Simulation summary

We ran r2SCAN+rVV10 on rhombohedral Cd4RbP3(10-11) surface (R-3m, No. 166) and found that its surface energy is 0.60 J/m2.